Simulation summary

| compound | case | method | shortest F–Mo bond length between adsorbate and surface [Å] | shortest F–Si bond length between adsorbate and surface [Å] | r_max(Mo–F), adsorbate-internal bonds [Å] |
|---|---|---|---|---|---|
| MoF6* on Mo3Si(110) (Si-terminated) with 5.2 I per nm² pre-adsorbed | 1.35 nm² cell | rev-vdW-DF2 | 2.14 | 1.78 | 2.16 |